Calculated properties

Task: estimate the r2SCAN+rVV10 result for a single gold adatom on the fluorine-terminated (111) surface of silicon (one fluorine atom per top-layer atom) (remark: this method missed its lab check on metal adatoms; the adatom is metastable, as it's lower once it enters or rearranges the surface; may depend on the cell and k-mesh; an idealized termination).
Answer: adsorption energy referenced to the isolated gas-phase atom (negative if bound) -1.095 eV

Q: What does HSE06 hybrid DFT give for interstitial copper in tetragonal ordered AlSb$_{0.5}$As$_{0.5}$ (P$\bar{4}$m2, no. 115) (alloy with ordered site occupancies)?
A: The closest copper–arsenic distance, charge state +1 is 2.47 Å.

Task: estimate the r2SCAN+rVV10//rev-vdW-DF2 result for CH$_{2}$CCHN adsorbed on Al/Cu-terminated θ-CuAl$_{2}$(101) (remark: the same calculation in rev-vdW-DF2 missed its lab check; the surface itself rearranges).
Answer: formation energy relative to CH$_{4}$(g), NH$_{3}$(g) and H$_{2}$(g) 4.07 eV

Task: estimate the r2SCAN+rVV10 result for the band of the rock of CH3 bonded to Al and Mo (mixed with the rock of CH3 bonded to Al; the lower in wavenumber of 2 such; one mode per cell) at the reacting site after the step AlMe3 → AlMe2* + Me* on bare Mo(110) (1.1 nm² cell) (remark: such values missed their lab check in r2SCAN+rVV10; the product may have lower forms).
Answer: harmonic normal-mode frequency 576 1/cm

Q: What does r2SCAN meta-GGA give for a pair made of phosphorus substituting for silicon and sulfur substituting for oxygen in α-quartz O$_{2}$Si (P3$_{2}$21, no. 154) (global-minimum configuration found for each charge state) (remark: the pair may not be bound; the supercell may bias an open shell's anisotropy; not checked against measurements)?
A: The strain derivative of the defect formation energy, dE_f/dε, for biaxial tension in the (001) plane, q = +2, E$_{F}$ at the VBM is 10 meV/%, the strain derivative of the defect formation energy for uniaxial stress along [100] (tensile strain positive), charge state +2, E$_{F}$ at the VBM, minimum over defect orientations is -22 meV/% and the max. dE_f/dε over orientations (uniaxial stress ∥ [100], tensile ε > 0, q = +2, E$_{F}$ = E$_{VBM}$) is 33 meV/%.

Task: estimate the r2SCAN+rVV10//rev-vdW-DF2 result for the reaction hfac* + O* → CF3C(O)CC(CF3)O* + OH* on Ir(100) (hfac: hexafluoroacetylacetonate) (remark: the same calculation in rev-vdW-DF2 missed its lab check; the barrier may be too low, as DFT didn't follow the whole path).
Answer: transition-state energy relative to the separately adsorbed reactants 0.98 eV

Q: What does rev-vdW-DF2//r2SCAN+rVV10 give for the reaction PH3(g) → PH2* + H* (dissociative adsorption) at the two atoms of one dimer (bare Si and bare Si) on 3C-SiC(001)-2x1, H-covered except at the site (cell cross-section 1.52 nm² parallel to the surface) (remark: r2SCAN+rVV10 missed its lab check on barriers)?
A: The activation energy from the adsorbed state is 0.39 eV, the E$_{TS}$ relative to separated reactants is -0.63 eV and the activation energy for the back reaction is 2.31 eV.

Q: What does PBEsol ΔSCF on r2SCAN+rVV10 geometries give for a C atom (bonded to 3 H and C; 1.6 Å above the adsorbate-free surface's top heavy atom) of intact adsorbed AlEt3 on β-Si3N4(0001) with 6.0 F and 6.0 NH per nm² (coverage 0.67 per nm²) (remark: its lab check passed, but had no case like this; at best metastable, as a reacted form is lower)?
A: The C 1s BE (vs. E$_{vac}$ of the adsorbate-free surface, one-point calibration to experiment) is 289.37 eV.